Simulation summary

| compound | symmetry | system | method | remark | result |
|---|---|---|---|---|---|
| ruthenium monosilicide | Pm-3m | Nb impurity, element-rich limits at μi = μi(pure element) or where a vacancy formation energy reaches zero, other compounds neglected | r²SCAN | this method missed its lab check; may not be converged with the cell's size; this route is in doubt | equilibrium activation energy for diffusion by the Ru vacancy mechanism, relative to its most stable site (Ru-rich limit) 4.38 eV; equilibrium activation energy Q for diffusion via Si vacancies in the Ru-rich limit, measured from its lowest-energy site 4.06 eV; equilibrium activation energy Q for diffusion via Ru vacancies in the Si-rich limit, measured from its lowest-energy site 4.11 eV; equilibrium activation energy for diffusion by the Si vacancy mechanism, relative to its most stable site (Si-rich limit) 4.87 eV |
| Al3Ru2 | I4/mmm | Ga impurity, element-rich limits at μi = μi(pure element) or where a vacancy formation energy reaches zero, other compounds neglected | PBEsol on r2SCAN geometries | the same calculation in r2SCAN missed its lab check; this route is in doubt | equilibrium activation energy for diffusion by the Ru vacancy mechanism, relative to its most stable site (Ru-rich limit) 7.57 eV; equilibrium activation energy Q for diffusion via Al vacancies in the Ru-rich limit, measured from its lowest-energy site 2.83 eV; equilibrium activation energy Q for diffusion via Ru vacancies in the Al-rich limit, measured from its lowest-energy site 3.64 eV; equilibrium activation energy for diffusion by the Al vacancy mechanism, relative to its most stable site (Al-rich limit) 4.49 eV |